- Ag3InF6 (space group R-3c): DFT-r2SCAN cell volume per atom 15.7 Å^3/atom
- CoAs2 (space group Pnnm): DFT-r2SCAN unscreened Drude plasma frequency ħω_p 3.15 eV, lowest unscreened intraband plasma energy over electric-field directions 2.20 eV, position of the lowest plasmon resonance 0.92 eV, energy width of the transparent range above the plasmon 0.04 eV, opaque-surface solar absorptance α_sol 53 %, visible light transmittance of a 10 nm film 22 %
- SnSrB2S6 (space group R-3, rhombohedral): DFT-r2SCAN calculated direct band gap 1.61 eV, calculated energy gap including spin-orbit interaction 1.45 eV
- AgMnPO4 (space group P-1): r2SCAN+U shifted to the HSE06 gap principal refractive index at 589 nm (axis inclined 15° to c) 1.83, refractive index for 589 nm light polarised at an angle of 36° to the b-axis 1.83, refractive index at 589 nm for light polarized at 12° to a 1.85
- AuPt4 (space group R-3m, rhombohedral): DFT-r2SCAN modulus of elasticity in shear 43.6 GPa, modulus of elasticity 123 GPa, negative ratio of transverse to axial strain 0.42, crystal density 20.7 g/cm³, bulk modulus (K) 243 GPa, elastic anisotropy index Aᵁ 0.82
- Ag3FeAs2O8 (space group C2/m, monoclinic): r2SCAN+U C11 158 GPa, C12 70.0 GPa, C13 98.7 GPa, C22 170 GPa, C23 63.2 GPa, C33 140 GPa
- GdTmAg2O4 (space group P-3m1): DFT-r2SCAN DOS effective mass m_d* of the conduction band 0.65 m_0, conduction band effective density of states N_c at room temperature 1.3e+19 cm⁻³, splitting between the lowest CB and the next like-spin CB 0.75 eV, effective mass of holes 2.6 m_0, m_dh* 12 m_0, N_V (300 K) 1e+21 cm⁻³
- SrAg6Ge2 (space group P4/mmm): DFT-r2SCAN 4d-projected electron count per Ag site in the occupied bands 9.8, DOS-weighted average of E − E_F over occupied Ag 4d states -4.88 eV, 4s-projected electron count per Ge site in the occupied bands 1.6, DOS-weighted average of E − E_F over occupied Ge 4s states -8.72 eV, 4p-projected electron count per Ge site in the occupied bands 3.4, DOS-weighted average of E − E_F over occupied Ge 4p states -2.81 eV
- Ga2BeS4 (space group I-42m, tetragonal): r2SCAN + SOC Δ_SO 0.082 eV, hole-band spin splitting 0.00 meV, conduction-band spin splitting Δ_c 0.00 meV
- U2MgCs2Se6 (space group C2/m, monoclinic): r2SCAN+rVV10 electric field gradient (EFG) V_zz at cesium nuclei -12.4 ×10²¹ V/m², EFG asymmetry parameter η at the Cs site 0.04, magnitude of e²qQ/h at the Cs site 1.03 MHz, max. NQR freq. (Cs) 0.220 MHz, electric field gradient (EFG) V_zz at magnesium nuclei -0.16 ×10²¹ V/m², EFG asymmetry parameter η at the Mg site 0.47
- C10H18MnN4O10 (space group C2/m, monoclinic): r2SCAN+U+rVV10 Mn atomic magnetic moment μ(Mn) 4.29 μ_B
- BiInRh2Nb2 (space group I-42d, tetragonal): DFT-r2SCAN hydrostatic pressure coefficient of the energy gap 0.9 meV/GPa, calculated change in band gap per unit volumetric strain -0.14 eV, calculated a_V (lowest direct gap) -0.14 eV, bulk modulus (K) 157 GPa
- Y3MnGaS7 (space group P63): DFT-HSE06 calculated E_gap 2.81 eV
- C2H10AlN (space group P21/c, monoclinic): r2SCAN+rVV10 heat of formation -0.16 eV atom⁻¹
- Al7Ga2W2 (space group C2/m, monoclinic): DFT-r2SCAN cell volume per atom 16.0 Å^3/atom
- NbMn2Al5 (space group I4/mmm): DFT-r2SCAN CIELAB lightness L* 77, a* (CIELAB colour) 1, color parameter b* 1, chroma (C*_ab) 2
- Pd3YP2 (space group C2/m, monoclinic): DFT-r2SCAN 4d-projected electron count per Y site in the occupied bands 2.1, DOS-weighted average of E − E_F over occupied Y 4d states -3.17 eV, 4d-projected electron count per Pd site in the occupied bands 9.2, DOS-weighted average of E − E_F over occupied Pd 4d states -3.82 eV, 3p-projected electron count per P site in the occupied bands 3.7, DOS-weighted average of E − E_F over occupied P 3p states -4.52 eV
- Sn2Co3S2 (space group R-3m, rhombohedral): DFT-r2SCAN modulus of elasticity in shear 63.4 GPa, modulus of elasticity 160 GPa, negative ratio of transverse to axial strain 0.26, crystal density 7.36 g/cm³, bulk modulus (K) 113 GPa, elastic anisotropy index Aᵁ 0.23; vs experiment: density = 7.25 g/cm³ (rhombohedral, 298 K, calculated from X-ray cell)
- FeOTe (space group Pmma, orthorhombic): r2SCAN+rVV10 Fe 3d projected DOS at the Fermi level (states/eV per Fe atom) 1.32, O 2p projected DOS at the Fermi level (states/eV per O atom) 0.093, Te 5s projected DOS at the Fermi level (states/eV per Te atom) 0.023, Te 5p projected DOS at the Fermi level (states/eV per Te atom) 0.22
- EuB2O4Cl (space group P-1): DFT-r2SCAN conduction-band effective mass at 14° from [01−1] 28 m_0, conduction-band effective mass at 20° from [110] 38 m_0, m_e* (18° from a*) 44 m_0
- Ir4ScCa2Ge3 (space group P-4m2, tetragonal): DFT-r2SCAN (remark: metallic, and in good metals electrons carry most of the heat) B/G ratio 2.67, v_l 4.56 km/s, transverse sound velocity 2.28 km/s, Debye sound velocity v_D 2.56 km/s, Θ_D 288 K, κ_min 0.73 W/(m K)
- C6O3N6 (space group P21, monoclinic): r2SCAN+rVV10 shortest C–N distance 1.15 angstrom, shortest O–N distance 1.19 angstrom, shortest C–O distance 1.34 angstrom
- KAsO3 (space group Pbcn, orthorhombic): DFT-r2SCAN heat of formation -1.67 eV atom⁻¹
- Zn5Fe4 (space group I4/mmm, tetragonal): DFT-r2SCAN hyperbolic bandwidth 0.00 eV, average imaginary part of the interband relative permittivity (800–2500 nm) 27
- In2CuPd5 (space group Pbam, orthorhombic): DFT-r2SCAN plasma frequency ω_p 4.52 eV, RMS Fermi velocity 6.44 ×10⁵ m/s, interconnect figure of merit ρλ 16.4 ×10⁻¹⁶ Ω m², lowest Drude plasma frequency 4.14 eV, largest principal plasma frequency 5.03 eV, ρλ product along the best axis 14.3 ×10⁻¹⁶ Ω m²
- Au5IrMg6 (space group Cmmm, orthorhombic): DFT-r2SCAN shortest Mg–Ir distance 2.74 angstrom, shortest Mg–Au distance 2.77 angstrom
- Ag4SeF (space group P21/m): DFT-r2SCAN abs. cross section per particle volume (small sphere in water, 400–700 nm) 15 μm²/μm³, abs. cross section per particle volume (small sphere in water, 700–1350 nm) 6.7 μm²/μm³
- La6Pt4Bi (space group Cmcm): DFT-r2SCAN electric field gradient (EFG) V_zz at bismuth nuclei -17.2 ×10²¹ V/m², EFG asymmetry parameter η at the Bi site 0.29, magnitude of e²qQ/h at the Bi site 176 MHz, max. NQR freq. (Bi) 29.1 MHz
- ZnAuNb (space group I4mm, tetragonal): DFT-r2SCAN worst-axis ρ_0λ 20.8 ×10⁻¹⁶ Ω m²
- SnTi4C2S (space group P-6m2, hexagonal): DFT-r2SCAN D(E_F) 0.45 per eV per atom
- C8H10ClNO3 (space group P-1, triclinic): r2SCAN+rVV10 C44 26.5 GPa, C55 3.5 GPa, C66 6.0 GPa, C14 1.3 GPa, C15 -1.7 GPa, C16 -1.4 GPa
- CuFeP6 (space group C2/m, monoclinic): DFT-r2SCAN heat of formation -0.18 eV atom⁻¹